{"compound": "In-Zn-O in the amorphous phase (In:Zn at. ratio 1:3)", "system": "O atom (bonded to 2 In and 2 Zn; 3.07 Å from the defect) at an O vacancy (charge +2; the missing O was bonded to 2 In and 2 Zn; nearest metals In at 2.1 Å, Zn at 2.6 Å, Zn at 2.6 Å, In at 2.7 Å and Zn at 3.2 Å)", "method": "r2SCAN", "remark": "not checked against measurements; a learned potential made the glass; includes a lasting rearrangement of the glass; without the cell's charged background, about 0.2 eV higher per unit of positive charge; with the core hole its sign may differ", "initial-state ΔBE(O 1s) vs. the O mean in the defect-free film [eV]": 0.56, "initial-state O 1s core-level binding energy shift relative to the same atom in the defect-free structure [eV]": 0.26}
{"compound": "amorphous oxide with a metal composition of In:Ga:Zn = 4:2:3", "system": "O atom (bonded to 1 In, 1 Ga and 2 Zn; 3.68 Å from the defect) at an O vacancy holding one H (charge +1; as H on metal; the missing O was bonded to 3 In and 1 Zn; nearest metals In at 2.1 Å, In at 2.3 Å, Zn at 2.3 Å, In at 2.4 Å and Zn at 3.2 Å)", "method": "r2SCAN", "remark": "not checked against measurements; a learned potential made the glass; without the cell's charged background, about 0.2 eV higher per unit of positive charge; with the core hole its sign may differ", "initial-state ΔBE(O 1s) vs. the O mean in the defect-free film [eV]": 0.93, "initial-state O 1s core-level binding energy shift relative to the same atom in the defect-free structure [eV]": 0.04}
{"compound": "amorphous oxide with a metal composition of In:Ga:Zn = 2:1:1", "system": "O atom (neighbours Zn at 1.94 Å (which has 4 O), In at 2.07 Å (5 O), In at 2.19 Å (6 O), Ga at 2.32 Å (5 O)), defect-free, quenched sample 1", "method": "r2SCAN", "remark": "not checked against measurements; a learned potential made the glass", "initial-state ΔBE(O 1s) vs. the O mean in the defect-free film [eV]": -0.28}
{"compound": "amorphous oxide with a metal composition of In:Ga:Zn = 3:2:1", "system": "O atom (bonded to 2 Ga and 1 Zn; 3.37 Å from the defect) at an O vacancy holding one H (charge +1; as H on metal; the missing O was bonded to 2 In and 2 Ga; nearest metals In at 2.0 Å, Ga at 2.3 Å, In at 2.3 Å, Ga at 2.4 Å and In at 2.9 Å)", "method": "r2SCAN", "remark": "not checked against measurements; a learned potential made the glass; without the cell's charged background, about 0.2 eV higher per unit of positive charge; with the core hole its sign may differ", "initial-state ΔBE(O 1s) vs. the O mean in the defect-free film [eV]": -0.33, "initial-state O 1s core-level binding energy shift relative to the same atom in the defect-free structure [eV]": 0.04}